At the MACE-MPA-0 (machine-learned potential) level, AlN₃Sc₂ [I4/mmm] (under biaxial strain of +1% in the (001) plane) shows an E_strained − E_unstrained of 2.165 meV/atom and a mean in-plane stress σ∥ (positive = tensile) of 3.164 GPa. At the HSEsol level, SbTe₅ [P2/m] (under biaxial strain of +2% in the (001) plane) shows an E_strained − E_unstrained of 3.013 meV/atom and a mean in-plane stress σ∥ (positive = tensile) of 0.846 GPa. According to BEEF-vdW, HfSn2Se6 [R-3] (+2.4% uniaxial strain along [11-20]) has an E_strained − E_unstrained of 3.578 meV/atom and a tension-positive uniaxial stress of 1.604 GPa. According to DFT (PBEsol), ordered GeS₀.₂Se₀.₂Te₀.₆ [Cm] (under biaxial strain of -2% in the (001) plane) has an E_strained − E_unstrained of 4.704 meV/atom and a mean in-plane stress σ∥ (positive = tensile) of -1.579 GPa. According to DFT (LDA), Ga₂InP₂Sb [Imm2] (-2.25% strain applied along the [010] axis) has an E_strained − E_unstrained of 4.149 meV/atom and a tension-positive uniaxial stress of -2.457 GPa. At the MACE-MPA-0 (machine-learned potential) level, rhombohedral beta-CCuNS (+2% uniaxial deformation along [11-20], cell otherwise fixed) shows an E_strained − E_unstrained of 0.979 meV/atom and a tension-positive uniaxial stress of 0.868 GPa. According to SCAN, AlAsCdSe [R3m] (under biaxial strain of -2% in the (0001) plane) has an E_strained − E_unstrained of 7.568 meV/atom and a mean in-plane stress σ∥ (positive = tensile) of -2.361 GPa. At the TPSS level, Si [Ia-3] (+1.5% uniaxial strain along [001]) shows an E_strained − E_unstrained of 2.188 meV/atom and a tension-positive uniaxial stress of 2.531 GPa. At the SOGGA level, In5GaAs2Sb4 [C2] (+1.5% biaxial strain in the (001) plane) shows an E_strained − E_unstrained of 3.350 meV/atom and a mean in-plane stress σ∥ (positive = tensile) of 1.168 GPa. At the DFT (PBEsol) level, AuO₂Sc [R-3m] (under biaxial strain of +1% in the (0001) plane) shows an E_strained − E_unstrained of 1.627 meV/atom and a mean in-plane stress σ∥ (positive = tensile) of 2.069 GPa. According to PBEsol+SOC, K2CuIrH6 [P-3m1] (+0.5% biaxial strain in the (0001) plane) has an E_strained − E_unstrained of 0.112 meV/atom and a mean in-plane stress σ∥ (positive = tensile) of 0.262 GPa. At the PET-MAD-S 1.6 (machine-learned potential) level, hafnon (HfO₄Si) (sheared by +3% between the [110] and [001] axes) shows an E_strained − E_unstrained of 3.481 meV/atom and a shearing stress of 3.453 GPa. According to DFT (PBEsol), Ag₂BGaO₄ [I-4] (under biaxial strain of +0.75% in the (001) plane) has an E_strained − E_unstrained of 0.456 meV/atom and a mean in-plane stress σ∥ (positive = tensile) of 0.862 GPa. According to PET-OMat-S (machine-learned potential), CaNiP₂Pd [I-4m2] (+2.4% strain applied along the [001] axis) has an E_strained − E_unstrained of 3.930 meV/atom and a tension-positive uniaxial stress of 3.298 GPa. At the DFT (PBEsol) level, P₂SnZn [P-4m2] (under biaxial strain of -0.8% in the (001) plane) shows an E_strained − E_unstrained of 1.075 meV/atom and a mean in-plane stress σ∥ (positive = tensile) of -0.911 GPa. At the rVV10 level, Ge2S3Se [Pm] (+2% biaxial strain in the (100) plane, other dimensions held) shows an E_strained − E_unstrained of 8.442 meV/atom and a mean in-plane stress σ∥ (positive = tensile) of 3.030 GPa.